{"formula": "a shorted capacitor of polar (Pca21) Hf0.5Zr0.5O2 (001) between Si-ended CoSi2(001) electrodes", "case": "8 cation planes thick, ordered alloy, fluorite-type CoSi2 strained to fit the film, abrupt single-domain model, polarization counted from cubic fluorite, with 1/2 O removed for each outermost cation at its top interface, at the bottom electrode", "xc": "LDA on r2SCAN+rVV10 geometries", "remark": "the same calculation in r2SCAN+rVV10 missed its lab check; the electrode is strained by up to 5.1%; includes any change in the interface's bonding", "change in the electron barrier on polarization switching (pointing away from the electrode minus toward it) [eV]": -0.13}
{"formula": "short-circuited capacitor of tetragonal P4mm KNbO3(001) with Ru-terminated RuAl(001) electrodes", "case": "16 cation planes thick, ending in NbO2 below and KO above, CsCl-type RuAl strained to fit the film, abrupt single-domain model, at the bottom electrode", "xc": "PBEsol on r2SCAN+rVV10 geometries", "remark": "the same calculation in r2SCAN+rVV10 missed its lab check; the electrode is strained by up to 5.8%; sensitive to the k-mesh; carriers spilled into the film in r2SCAN+rVV10, so barriers and fields reflect a pinned band edge, not the interface; includes any change in the interface's bonding", "change in the electron barrier on polarization switching (pointing away from the electrode minus toward it) [eV]": 0.74}